First-principles data

At the harmonic transition-state theory on r²SCAN+rVV10//rev-vdW-DF2 level, H2O(ads) → OH(ads) + H(ads) on Al-terminated RuAl(100) (remark: the same calculation in rev-vdW-DF2 missed its lab check on barriers) shows a log10 k_f(200 °C) in s⁻¹ of 9.4, a log10 k_f(300 °C) in s⁻¹ of 9.9, a log10 k_f(400 °C) in s⁻¹ of 10.3, a log10 of the backward rate constant in site⁻¹ s⁻¹ at 300 °C and unit coverages of 3.1 and a common logarithm of the reaction probability per molecule striking the surface from the gas at 300 °C of -0.2.

At the harmonic transition-state theory on optB88-vdW//rev-vdW-DF2 level, the reaction Al(N(CH3)2)2(CH3)* → Al(N(CH3)2)(CH3)* + N(CH3)2* on Al-terminated Al3Ta(110) (remark: the same calculation in rev-vdW-DF2 missed its lab check on barriers) shows a log10 k_f(200 °C) in s⁻¹ of 3.8, a log10 k_f(300 °C) in s⁻¹ of 5.5, a log10 k_f(400 °C) in s⁻¹ of 6.6, a log10 of the backward rate constant in site⁻¹ s⁻¹ at 300 °C and unit coverages of 6.8 and a common logarithm of the reaction probability per molecule striking the surface from the gas at 300 °C of 0.0.

At the harmonic transition-state theory on optB88-vdW//rev-vdW-DF2 level, CH3CH(CH3)NCCH2(ads) → CH3C(CH3)NCCH2(ads) + H(ads) on Si-terminated NiSi2(111) (remark: the same calculation in rev-vdW-DF2 missed its lab check on barriers) shows a log10 k_f(200 °C) in s⁻¹ of 4.5, a log10 k_f(300 °C) in s⁻¹ of 6.0, a log10 k_f(400 °C) in s⁻¹ of 7.0, a log10 of the backward rate constant in site⁻¹ s⁻¹ at 300 °C and unit coverages of 8.5 and a common logarithm of the reaction probability per molecule striking the surface from the gas at 300 °C of 0.0.

According to harmonic transition-state theory on optB88-vdW//rev-vdW-DF2, the reaction Ti(N(CH3)2)Cl* → TiCl* + N(CH3)2* on Si-terminated C54-TiSi2(111) (remark: the same calculation in rev-vdW-DF2 missed its lab check on barriers) has a log10 k_f(200 °C) in s⁻¹ of 11.3, a log10 k_f(300 °C) in s⁻¹ of 11.6, a log10 k_f(400 °C) in s⁻¹ of 11.8 and a log10 of the backward rate constant in site⁻¹ s⁻¹ at 300 °C and unit coverages of 11.9.

According to harmonic transition-state theory on r²SCAN+rVV10//rev-vdW-DF2, the elementary step H2* + F* → HF* + H* on TiN(100) with mixed N/Ti termination (remark: the same calculation in rev-vdW-DF2 missed its lab check on barriers; freeing the products takes more than this barrier; DFT didn't follow the whole path; a reactant or product has no intact minimum) has a log10 of the forward rate constant in site⁻¹ s⁻¹ at 200 °C and unit coverages of -3.7, a log10 of the forward rate constant in site⁻¹ s⁻¹ at 300 °C and unit coverages of -1.0 and a log10 of the forward rate constant in site⁻¹ s⁻¹ at 400 °C and unit coverages of 0.9.

At the harmonic transition-state theory on rev-vdW-DF2 level, the AlH3I + TiI3 → TiHI3 + AlH2I reaction with all species adsorbed on Al-terminated Al3Ti(110) (remark: this method missed its lab check on barriers) shows a log10 of the forward rate constant in site⁻¹ s⁻¹ at 200 °C and unit coverages of 10.3, a log10 of the forward rate constant in site⁻¹ s⁻¹ at 300 °C and unit coverages of 10.7, a log10 of the forward rate constant in site⁻¹ s⁻¹ at 400 °C and unit coverages of 11.0 and a log10 of the backward rate constant in site⁻¹ s⁻¹ at 300 °C and unit coverages of 8.3.

According to harmonic transition-state theory on rev-vdW-DF2, the formation of Al(Me-amd)(C2H5)* and C2H5* from Al(Me-amd)(C2H5)2* at the Al/Sc-terminated (111) surface of Al3Sc (Me-amd: N,N'-dimethylacetamidinate) (remark: this method missed its lab check on barriers) has a log10 k_f(200 °C) in s⁻¹ of 6.9, a log10 k_f(300 °C) in s⁻¹ of 7.9, a log10 k_f(400 °C) in s⁻¹ of 8.6, a log10 of the backward rate constant in site⁻¹ s⁻¹ at 300 °C and unit coverages of 4.2 and a common logarithm of the reaction probability per molecule striking the surface from the gas at 300 °C of -1.0.

At the harmonic transition-state theory on RPBE//rev-vdW-DF2 level, splitting of WO(C2H4)F3* into co-products WOF3* and C2H4* on the (110) face of tungsten shows a log10 k_f(200 °C) in s⁻¹ of 9.0, a log10 k_f(300 °C) in s⁻¹ of 9.8, a log10 k_f(400 °C) in s⁻¹ of 10.4 and a log10 of the backward rate constant in site⁻¹ s⁻¹ at 300 °C and unit coverages of 1.2.

At the harmonic transition-state theory on r²SCAN+rVV10//rev-vdW-DF2 level, the reaction NH3* + Br* → NH2* + HBr* on Mo/N-terminated β-Mo2N(001) (remark: the same calculation in rev-vdW-DF2 missed its lab check on barriers; the program warned about an electronic state) shows a log10 of the forward rate constant in site⁻¹ s⁻¹ at 200 °C and unit coverages of -8.8, a log10 of the forward rate constant in site⁻¹ s⁻¹ at 300 °C and unit coverages of -5.3 and a log10 of the forward rate constant in site⁻¹ s⁻¹ at 400 °C and unit coverages of -2.7.

At the harmonic transition-state theory on r²SCAN+rVV10//rev-vdW-DF2 level, the reaction Rh(acac)(CO)2* → Rh(CH3C(O)CHC(CH2)O)(CO)2* + H* on Rh(111) precovered with 3.8 NH per nm² (1.57 nm² cell, acac: acetylacetonate) (remark: the same calculation in rev-vdW-DF2 missed its lab check on clean surfaces' barriers; the slab's lower magnetic state isn't used; may be too fast, as any rise to the separated fragments isn't counted) shows a log10 k_f(200 °C) in s⁻¹ of 10.4, a log10 k_f(300 °C) in s⁻¹ of 10.7, a log10 k_f(400 °C) in s⁻¹ of 11.0 and a base-10 logarithm of the reaction probability per incident gas molecule at 300 °C, if not blocked by the layer of 0.0.

According to harmonic transition-state theory on optB88-vdW//rev-vdW-DF2, the reaction Ru(CH2CHCH2)2(cod)* → Ru(cyclo[CCH2CH2CHCHCH2CH2CH])(CH2CHCH2)2* + H* on Ru(0001) (cod: 1,5-cyclooctadiene) (remark: the same calculation in rev-vdW-DF2 missed its lab check on barriers; it probably has a faster way to split) has a log10 k_f(200 °C) in s⁻¹ of 5.8, a log10 k_f(300 °C) in s⁻¹ of 7.1, a log10 k_f(400 °C) in s⁻¹ of 8.0, a log10 of the backward rate constant in site⁻¹ s⁻¹ at 300 °C and unit coverages of -12.2 and a common logarithm of the reaction probability per molecule striking the surface from the gas at 300 °C of 0.0.

At the harmonic transition-state theory on r²SCAN+rVV10//rev-vdW-DF2 level, H transfer from CH3OH* to Me-amd* to form HMe-amd* and CH3O* on Ir(111) (HMe-amd: N,N'-dimethylacetamidine, Me-amd: N,N'-dimethylacetamidinate) (remark: the same calculation in rev-vdW-DF2 missed its lab check on barriers) shows a log10 of the forward rate constant in site⁻¹ s⁻¹ at 200 °C and unit coverages of 8.4, a log10 of the forward rate constant in site⁻¹ s⁻¹ at 300 °C and unit coverages of 8.9 and a log10 of the forward rate constant in site⁻¹ s⁻¹ at 400 °C and unit coverages of 9.3.

At the harmonic transition-state theory on optB88-vdW//rev-vdW-DF2 level, SiN* dissociation to N* and Si* on the Mo(110) surface (remark: the same calculation in rev-vdW-DF2 missed its lab check on barriers) shows a log10 k_f(200 °C) in s⁻¹ of 9.7, a log10 k_f(300 °C) in s⁻¹ of 10.2, a log10 k_f(400 °C) in s⁻¹ of 10.6 and a log10 of the backward rate constant in site⁻¹ s⁻¹ at 300 °C and unit coverages of 6.5.

At the harmonic transition-state theory on RPBE//rev-vdW-DF2 level, CH4(ads) → CH3(ads) + H(ads) on Al-terminated θ-phase CuAl2(001) shows a log10 k_f(200 °C) in s⁻¹ of -5.1, a log10 k_f(300 °C) in s⁻¹ of -2.4, a log10 k_f(400 °C) in s⁻¹ of -0.5, a log10 of the backward rate constant in site⁻¹ s⁻¹ at 300 °C and unit coverages of 1.7 and a common logarithm of the reaction probability per molecule striking the surface from the gas at 300 °C of -15.2.

At the harmonic transition-state theory on r²SCAN+rVV10//rev-vdW-DF2 level, the reaction AlHF2* → AlHF* + F* on Al/Ir-terminated IrAl(110) (remark: the same calculation in rev-vdW-DF2 missed its lab check on barriers; a bond is so stretched that an adsorbate may be little more than its pieces; the saddle has no imaginary mode on a rigid slab) shows a log10 k_f(200 °C) in s⁻¹ of 0.9, a log10 k_f(300 °C) in s⁻¹ of 3.0, a log10 k_f(400 °C) in s⁻¹ of 4.5 and a log10 of the backward rate constant in site⁻¹ s⁻¹ at 300 °C and unit coverages of 11.8.

According to harmonic transition-state theory on RPBE//rev-vdW-DF2, the elementary step Al(CH3CH(CH2)CH3)Cl* → Cl* + Al(CH3CH(CH2)CH3)* on the Al/Rh termination of RhAl(110) has a log10 k_f(200 °C) in s⁻¹ of 11.1, a log10 k_f(300 °C) in s⁻¹ of 11.4, a log10 k_f(400 °C) in s⁻¹ of 11.5 and a log10 of the backward rate constant in site⁻¹ s⁻¹ at 300 °C and unit coverages of 11.4.

At the harmonic transition-state theory on RPBE//rev-vdW-DF2 level, the fragmentation of the cyclic adsorbate C(CH2CH3)(SiH2)CHCHCHCH into ethyl-Cp and SiH2 adspecies on the silicon-terminated (111) facet of CoSi2 shows a log10 k_f(200 °C) in s⁻¹ of 7.9, a log10 k_f(300 °C) in s⁻¹ of 8.8, a log10 k_f(400 °C) in s⁻¹ of 9.5 and a log10 of the backward rate constant in site⁻¹ s⁻¹ at 300 °C and unit coverages of 4.3.

According to harmonic transition-state theory on RPBE//rev-vdW-DF2, the dissociation of adsorbed SiH2 into adsorbed SiH and H on Cu(111) has a log10 k_f(200 °C) in s⁻¹ of 11.0, a log10 k_f(300 °C) in s⁻¹ of 11.4, a log10 k_f(400 °C) in s⁻¹ of 11.7 and a log10 of the backward rate constant in site⁻¹ s⁻¹ at 300 °C and unit coverages of 11.0.

At the harmonic transition-state theory on RPBE//rev-vdW-DF2 level, the formation of adsorbed Cp and SiI2 from adsorbed cyclo[CH(SiI2)CHCHCHCH] on silicon-terminated hexagonal MoSi2(10-11) (remark: the surface itself rearranges) shows a log10 k_f(200 °C) in s⁻¹ of 5.9, a log10 k_f(300 °C) in s⁻¹ of 7.3, a log10 k_f(400 °C) in s⁻¹ of 8.3 and a log10 of the backward rate constant in site⁻¹ s⁻¹ at 300 °C and unit coverages of 2.3.

According to harmonic transition-state theory on RPBE//rev-vdW-DF2, SiClF2(ads) → SiF2(ads) + Cl(ads) on Si-terminated Mo5Si3(110) has a log10 k_f(200 °C) in s⁻¹ of 10.9, a log10 k_f(300 °C) in s⁻¹ of 11.3, a log10 k_f(400 °C) in s⁻¹ of 11.5 and a log10 of the backward rate constant in site⁻¹ s⁻¹ at 300 °C and unit coverages of 5.8.

According to harmonic transition-state theory on RPBE//rev-vdW-DF2, the bond-breaking step that turns adsorbed SiCl2N(CH3)2 into adsorbed SiClN(CH3)2 plus chlorine adatom on Co/Si-terminated CoSi(100) has a log10 k_f(200 °C) in s⁻¹ of 5.5, a log10 k_f(300 °C) in s⁻¹ of 6.8, a log10 k_f(400 °C) in s⁻¹ of 7.7 and a log10 of the backward rate constant in site⁻¹ s⁻¹ at 300 °C and unit coverages of 8.4.

According to harmonic transition-state theory on optB88-vdW//rev-vdW-DF2, the bond-breaking step that turns adsorbed CH3N(C)CH2CH2N(C)CH3 into adsorbed CH3N(C)CH2CH2N(C)CH2 plus hydrogen adatom on Al/Co-terminated CoAl(110) (remark: the same calculation in rev-vdW-DF2 missed its lab check on barriers) has a log10 k_f(200 °C) in s⁻¹ of -0.4, a log10 k_f(300 °C) in s⁻¹ of 1.9, a log10 k_f(400 °C) in s⁻¹ of 3.6 and a log10 of the backward rate constant in site⁻¹ s⁻¹ at 300 °C and unit coverages of 4.5.

According to harmonic transition-state theory on rev-vdW-DF2, the decomposition SiClI2* → SiClI* + I* over Si-terminated IrSi(011), indexed with b < a < c (remark: this method missed its lab check on barriers) has a log10 k_f(200 °C) in s⁻¹ of 12.4, a log10 k_f(300 °C) in s⁻¹ of 12.5, a log10 k_f(400 °C) in s⁻¹ of 12.5 and a log10 of the backward rate constant in site⁻¹ s⁻¹ at 300 °C and unit coverages of 6.2.

According to harmonic transition-state theory on optB88-vdW//rev-vdW-DF2, the reaction W(N(CH3)2)2* → W(N(CH3)2)* + N(CH3)2* on Si-terminated tetragonal WSi2(112) (remark: the same calculation in rev-vdW-DF2 missed its lab check on barriers) has a log10 k_f(200 °C) in s⁻¹ of 10.6, a log10 k_f(300 °C) in s⁻¹ of 11.2, a log10 k_f(400 °C) in s⁻¹ of 11.7 and a log10 of the backward rate constant in site⁻¹ s⁻¹ at 300 °C and unit coverages of 7.6.